Simulation summary

| Formula | System | Theory | Remark | Result |
|---|---|---|---|---|
| low-density non-crystalline InGaZnO<sub>4</sub> (mass density 5.53 g/cm³) | Zn atom (bonded to 4 O and 1 H; to 4 O without the defect; 2.14 Å from the defect) at interstitial H (charge -1; as H on metal; nearest metals Ga at 1.7 Å, Zn at 1.8 Å, Zn at 2.1 Å, Zn at 3.3 Å and Ga at 3.7 Å) | LAK on r2SCAN geometries | such values missed their lab check; a learned potential made the glass; usually not the lowest form at this charge; includes a lasting rearrangement of the glass | ⁶⁷Zn quadrupole coupling constant (C_Q) 15.6 MHz |
| amorphous Ga-Zn-O with Ga:Zn = 1:5 | Zn atom (bonded to 3 O; to 4 O without the defect; 2.75 Å from the defect) at an O vacancy (charge +2; the missing O was bonded to 4 Zn; nearest metals Zn at 2.3 Å, Zn at 2.7 Å, Zn at 2.8 Å, Zn at 3.4 Å and Zn at 3.7 Å) | r²SCAN | such values missed their lab check; a learned potential made the glass | ⁶⁷Zn quadrupole coupling constant (C_Q) 55.5 MHz; η (EFG) 0.23 |
| amorphous oxide with a metal composition of In:Ga:Zn = 2:2:1 | Zn atom (bonded to 4 O at 1.89 to 2.05 Å), defect-free, quenched sample 2 | LAK on r2SCAN geometries | such values missed their lab check; a learned potential made the glass | ⁶⁷Zn quadrupole coupling constant (C_Q) -17.6 MHz |
| amorphous In-Zn-O with In:Zn = 1:2 | Zn atom (bonded to 3 O; 2.83 Å from the defect) at interstitial H (charge -1; as H on metal; nearest metals Zn at 1.6 Å, In at 1.9 Å, Zn at 2.7 Å, Zn at 2.8 Å and Zn at 2.8 Å) | r²SCAN | such values missed their lab check; a learned potential made the glass; the structure isn't a minimum in HSE06; usually not the lowest form at this charge | ⁶⁷Zn quadrupole coupling constant (C_Q) 47.3 MHz; η (EFG) 0.28 |
| amorphous oxide with a metal composition of In:Ga:Zn = 2:3:1 | Zn atom (bonded to 4 O; 2.03 Å from the defect) at an O vacancy (charge 0; the missing O was bonded to 1 In, 1 Ga and 1 Zn; nearest metals Ga at 1.4 Å, Zn at 2.0 Å, In at 2.0 Å, In at 3.3 Å and Zn at 3.4 Å) | LAK on r2SCAN geometries | such values missed their lab check; a learned potential made the glass; the sign means little, as η is near 1 | ⁶⁷Zn quadrupole coupling constant (C_Q) -18.0 MHz |
| amorphous oxide with a metal composition of In:Ga:Zn = 1:2:1 | Zn atom (bonded to 3 O; 3.98 Å from the defect) at interstitial H (charge -1; as a hydroxyl; nearest metals Zn at 2.4 Å, Ga at 2.5 Å, Zn at 2.6 Å, Ga at 2.7 Å and Zn at 2.7 Å) | HSE06 on r2SCAN geometries | such values missed their lab check; a learned potential made the glass; it may ionize in a larger cell; metals trap two of the electrons, and in HSE06 such forms are almost never as stable as charge +1 | ⁶⁷Zn quadrupole coupling constant (C_Q) 51.2 MHz |
| amorphous In-Ga-Zn oxide (In:Ga:Zn = 5:1:3) | Zn atom (bonded to 4 O; to 5 O without the defect; 3.63 Å from the defect) at interstitial H (charge -1; as a hydroxyl; nearest metals Zn at 2.6 Å, In at 2.6 Å, Zn at 3.0 Å, In at 3.0 Å and In at 3.2 Å) | LAK on r2SCAN geometries | such values missed their lab check; a learned potential made the glass; it may ionize in a larger cell; metals trap two of the electrons, and in HSE06 such forms are almost never as stable as charge +1; includes a lasting rearrangement of the glass | ⁶⁷Zn quadrupole coupling constant (C_Q) 29.3 MHz |
| amorphous In-Ga-Zn oxide (In:Ga:Zn = 4:2:3) | Zn atom (bonded to 4 O at 1.86 to 2.05 Å), defect-free, quenched sample 4 | HSE06 on r2SCAN geometries | such values missed their lab check; a learned potential made the glass | ⁶⁷Zn quadrupole coupling constant (C_Q) -25.3 MHz |
| amorphous In-Zn-O with In:Zn = 1:3 | Zn atom (bonded to 3 O; 3.08 Å from the defect) at interstitial H (charge -1; as a hydroxyl; nearest metals Zn at 2.3 Å, Zn at 2.4 Å, Zn at 2.5 Å, Zn at 2.7 Å and Zn at 2.9 Å) | HSE06 on r2SCAN geometries | such values missed their lab check; a learned potential made the glass; it may ionize in a larger cell; metals trap two of the electrons, and in HSE06 such forms are almost never as stable as charge +1; includes a lasting rearrangement of the glass | ⁶⁷Zn quadrupole coupling constant (C_Q) 48.7 MHz |
| amorphous oxide with a metal composition of In:Ga:Zn = 1:3:2 | Zn atom (bonded to 4 O at 1.89 to 2.07 Å), defect-free, quenched sample 2 | LAK on r2SCAN geometries | such values missed their lab check; a learned potential made the glass | ⁶⁷Zn quadrupole coupling constant (C_Q) 22.1 MHz |
| amorphous In-Zn-O with In:Zn = 1:1 | Zn atom (bonded to 4 O; 2.66 Å from the defect) at interstitial H (charge -1; as H on metal; nearest metals Zn at 1.6 Å, In at 1.9 Å, Zn at 2.4 Å, Zn at 2.7 Å and In at 2.8 Å) | r²SCAN | such values missed their lab check; a learned potential made the glass; usually not the lowest form at this charge; the sign means little, as η is near 1 | ⁶⁷Zn quadrupole coupling constant (C_Q) -15.6 MHz; η (EFG) 0.92 |
| amorphous In-Ga-Zn oxide (In:Ga:Zn = 5:1:6) | Zn atom (bonded to 4 O; 3.15 Å from the defect) at an O vacancy holding one H (charge -1; as H on metal; the missing O was bonded to 1 In, 1 Ga and 1 Zn; nearest metals In at 1.7 Å, In at 2.0 Å, In at 2.3 Å, Zn at 2.3 Å and Zn at 3.7 Å) | r²SCAN | such values missed their lab check; a learned potential made the glass; the structure isn't a minimum in HSE06; metals trap two of the electrons, and in HSE06 such forms are almost never as stable as charge +1 | ⁶⁷Zn quadrupole coupling constant (C_Q) 41.9 MHz; η (EFG) 0.53 |
| amorphous In-Ga-Zn oxide (In:Ga:Zn = 1:3:6) | Zn atom (bonded to 4 O; 3.01 Å from the defect) at interstitial H (charge +1; as a hydroxyl; nearest metals Zn at 2.4 Å, Ga at 2.5 Å, Zn at 2.6 Å, Zn at 2.8 Å and Zn at 2.9 Å) | r²SCAN | such values missed their lab check; a learned potential made the glass | ⁶⁷Zn quadrupole coupling constant (C_Q) 13.4 MHz; η (EFG) 0.15 |
| amorphous In-Zn-O with In:Zn = 1:5 | Zn atom (bonded to 4 O at 1.92 to 2.12 Å) (the higher in coupling of 2 such), defect-free, quenched sample 1 | HSE06 on r2SCAN geometries | such values missed their lab check; a learned potential made the glass | ⁶⁷Zn quadrupole coupling constant (C_Q) 23.6 MHz |
| amorphous In-Ga-Zn oxide (In:Ga:Zn = 1:1:4) | Zn atom (bonded to 5 O; 3.70 Å from the defect) at interstitial H (charge -1; as H on metal; nearest metals Zn at 1.7 Å, In at 1.9 Å, Zn at 2.5 Å, In at 2.9 Å and Zn at 3.2 Å) | LAK on r2SCAN geometries | such values missed their lab check; a learned potential made the glass; usually not the lowest form at this charge | ⁶⁷Zn quadrupole coupling constant (C_Q) -23.1 MHz |
| amorphous In-Ga-Zn oxide (In:Ga:Zn = 2:1:2) | Zn atom (bonded to 4 O; 3.86 Å from the defect) at an O vacancy (charge 0; the missing O was bonded to 3 In and 1 Ga; nearest metals Ga at 1.6 Å, In at 1.9 Å, In at 2.4 Å, In at 2.4 Å and Ga at 3.5 Å) | LAK on r2SCAN geometries | such values missed their lab check; a learned potential made the glass | ⁶⁷Zn quadrupole coupling constant (C_Q) 11.6 MHz |
| amorphous Ga-Zn oxide (Ga:Zn = 2:1) | Zn atom (bonded to 4 O at 1.90 to 2.04 Å), defect-free, quenched sample 2 | r2SCAN with semicore states | such values missed their lab check; a learned potential made the glass; the sign means little, as η is near 1 | ⁶⁷Zn quadrupole coupling constant (C_Q) 16.7 MHz |
| amorphous oxide with a metal composition of In:Ga:Zn = 1:1:2 | Zn atom (bonded to 4 O; 2.41 Å from the defect) at an O vacancy (charge 0; the missing O was bonded to 2 Ga and 1 Zn; nearest metals Ga at 1.6 Å, Ga at 1.6 Å, Zn at 2.4 Å, Zn at 3.2 Å and Zn at 3.6 Å) | HSE06 on r2SCAN geometries | such values missed their lab check; a learned potential made the glass | ⁶⁷Zn quadrupole coupling constant (C_Q) 35.7 MHz |